| Formula | Space group | System | Theory | Remark | Result |
|---|---|---|---|---|---|
| (001)-oriented monoclinic Bi1 O6 Pb2 Ru1 surface | P21/c | thickness t = 8.3 Å | r²SCAN+rVV10 | not the ground state | magnetic moment 0.30 Bohr magnetons per atom |
| Mg2La | P63/mmc | - | rMS-RPBEl | - | density of states N(E) averaged over approximately E_F ± 0.4 eV 1.043 states/eV per atom |
| tetragonal Ir2 Si2 Sr1 | I4/mmm | neutral N interstitial defect, supercell of 25 atoms | r²SCAN | - | maximum atomic displacement in the host lattice 0.278 angstrom |
| Hf2TiSi2 | P4/mbm | - | r²SCAN | - | density of states N(E) averaged over approximately E_F ± 0.4 eV 0.722 states/eV per atom; Hill shear modulus 110.3 GPa; VRH-averaged elastic modulus E 267.2 GPa; single-crystal elastic constant C11 302.3 GPa; single-crystal elastic constant C12 69.65 GPa; single-crystal elastic constant C13 101.8 GPa |